amorphous InGaZnO4, O atom (neighbours In at 2.06 Å (which has 4 O), Zn at 2.16 Å (5 O), In at 2.21 Å (6 O), In at 2.24 Å (6 O)), defect-free, quenched sample 8 by r2SCAN ΔSCF (remark: not checked against measurements; a learned potential made the glass) → ΔE_B(O 1s) with respect to the pristine-film O average -0.49 eV